First-principles data

| Crystal | Space group | Theory | Result | measured |
|---|---|---|---|---|
| LiCuS | P4_2/mmc | r2SCAN+rVV10 | net moment 0.0 μB per atom | - |
| Pt4B3 | Cm | PBE | bulk modulus 194 GPa | - |
| CaSc2F8 | C222 | HSE06 | net moment 0.0 μB per atom | - |
| K2NiBr6 | P4/mnc | r2SCAN+rVV10 | calculated band gap 0.2 eV | - |
| Li2FeSiO4 | Imma | r2SCAN+U | net moment 0.0 μB per atom | - |
| SnBr2 | Pmn2_1 | rVV10 | energy of formation -0.8 eV per atom | SnBr2 (Pnma): formation enthalpy = -63.6 kcal/mol (single crystal, 298 K) |
| Na5V3O8 | F222 | r2SCAN | energy of formation -2.3 eV per atom | - |
| Re2SiC2 | I4/mmm | r2SCAN | energy of formation 0.6 eV per atom | - |
| MgFe6Ge6 | P6/mmm | PBE | energy of formation -0.2 eV per atom | - |
| Na2W2Re2O13 | I4/mmm | r2SCAN | net moment 0.0 μB per atom | - |
| BeAl2S4 | Pnma | DD-RSH-CAM | calculated excess of the least direct gap over the band gap by DD-RSH-CAM 0.00 eV | - |
| dolomite-type SrMg(CO3)2 | - | an optimally tuned hybrid (PBE-based) | tuned share of exact exchange at short range 36.5 %; spread of the Wannier function that it's tuned on 1.64 Å² | - |